DFT results

PBE+D3(BJ) run on Ti2Cl3I3 (Amm2, no. 38), ε_[100] = -0.5%, uniaxial finished: maximum first-shell Ti–neighbour separation r_max = 3.015 Å, avg. transverse strain εT = 0.084 %
DFT (PBEsol) run on Ti5Nb (Pmm2), -3% biaxial strain in the (001) plane finished: maximum first-shell Ti–neighbour separation r_max = 3.069 Å, lattice strain Δd/d0 of the (001) planes = 2.564 %
DFT (PBEsol) run on HfZr3Ti2N6 (Cm, no. 8), +0.5% biaxial strain parallel to (001) finished: maximum first-shell Ti–neighbour separation r_max = 2.246 Å, lattice strain Δd/d0 of the (001) planes = -0.319 %
DFT (PBEsol) run on HfTiNb2N4 (P2/m, no. 10), ε_[001] = -1%, uniaxial finished: maximum first-shell Ti–neighbour separation r_max = 2.141 Å, avg. transverse strain εT = 0.304 %
PBE+D3(BJ) run on Hf2TiSnS8 (Cm, no. 8), +1.5% biaxial strain parallel to (100) finished: maximum first-shell Ti–neighbour separation r_max = 2.548 Å, lattice strain Δd/d0 of the (100) planes = -0.842 %
PBE+D3(BJ) run on TiSn2Se6 (C2/m, no. 12), ε_[010] = -1%, uniaxial finished: maximum first-shell Ti–neighbour separation r_max = 2.587 Å, avg. transverse strain εT = 0.366 %
DFT (PBEsol) run on TiTaW2Co12 (Amm2, no. 38), -0.75% biaxial strain parallel to (001) finished: maximum first-shell Ti–neighbour separation r_max = 2.539 Å, lattice strain Δd/d0 of the (001) planes = 0.477 %
DFT (PBEsol) run on HfZr2TiO8 (C222) finished: maximum first-shell Ti–neighbour separation r_max = 2.018 Å
DFT (r2SCAN) run on ZrTi6N7 (C2/m, no. 12), +1.6% biaxial strain parallel to (001) finished: maximum first-shell Ti–neighbour separation r_max = 2.246 Å, lattice strain Δd/d0 of the (001) planes = -0.979 %
DFT (PBE) run on TiPdSi2 (Pmn21, no. 31), ε_[100] = +1%, uniaxial finished: maximum first-shell Ti–neighbour separation r_max = 3.365 Å, avg. transverse strain εT = -0.427 %
DFT (PBEsol) run on TiTaCo2Al8 (Imm2, no. 44) finished: maximum first-shell Ti–neighbour separation r_max = 3.073 Å
DFT (PBEsol) run on ZrTi4N5 (C2/m), -2% uniaxial strain along [010] finished: maximum first-shell Ti–neighbour separation r_max = 2.211 Å, avg. transverse strain εT = 0.501 %
DFT (PBE) run on Hf3TiO8 (P2/m, no. 10), -0.5% biaxial strain parallel to (100) finished: maximum first-shell Ti–neighbour separation r_max = 2.024 Å, lattice strain Δd/d0 of the (100) planes = 0.605 %
DFT (PBEsol) run on WTiO4 (Cmmm), +0.75% biaxial strain in the (001) plane finished: maximum first-shell Ti–neighbour separation r_max = 2.008 Å, lattice strain Δd/d0 of the (001) planes = -0.628 %
DFT (PBE) run on TiGeO4 (Cmmm, no. 65), +1% biaxial strain parallel to (100) finished: maximum first-shell Ti–neighbour separation r_max = 2.036 Å, lattice strain Δd/d0 of the (100) planes = -0.396 %
DFT (r2SCAN) run on TiWO5 (Pmn21), at 5 GPa finished: maximum first-shell Ti–neighbour separation r_max = 1.692 Å, relative change in volume ΔV/V0 = -3.072 %
DFT (r2SCAN) run on Zr3TiO6Se2 (Pm), at 12 GPa finished: maximum first-shell Ti–neighbour separation r_max = 2.076 Å, relative change in volume ΔV/V0 = -9.926 %
DFT (PBE) run on ZrTi3Si4 (Cc, no. 9), -0.75% biaxial strain parallel to (001) finished: maximum first-shell Ti–neighbour separation r_max = 2.862 Å, lattice strain Δd/d0 of the (001) planes = 0.373 %
DFT (PBEsol) run on HfTiO4 (C2/m, no. 12), +4.5% biaxial strain parallel to (001) finished: maximum first-shell Ti–neighbour separation r_max = 2.087 Å, lattice strain Δd/d0 of the (001) planes = -2.347 %
DFT (PBEsol) run on SrPbHfTiO6 (Pmmm, no. 47), -3% biaxial strain parallel to (001) finished: maximum first-shell Ti–neighbour separation r_max = 1.955 Å, lattice strain Δd/d0 of the (001) planes = 2.269 %
DFT (PBE) run on Ti3WSi8 (Amm2, no. 38), ε_[100] = +2%, uniaxial finished: maximum first-shell Ti–neighbour separation r_max = 2.799 Å, avg. transverse strain εT = -0.641 %
DFT (PBEsol) run on Ti2N2O (Cmc21, no. 36), ε_[100] = +2%, uniaxial finished: maximum first-shell Ti–neighbour separation r_max = 1.918 Å, avg. transverse strain εT = -0.887 %
DFT (r2SCAN) run on ZrTiPd2Si4 (Pm, no. 6), +1% biaxial strain parallel to (100) finished: maximum first-shell Ti–neighbour separation r_max = 2.742 Å, lattice strain Δd/d0 of the (100) planes = -1.099 %
DFT (r2SCAN) run on HfTi3Si4 (Pm, no. 6), +2% biaxial strain parallel to (001) finished: maximum first-shell Ti–neighbour separation r_max = 2.814 Å, lattice strain Δd/d0 of the (001) planes = -1.600 %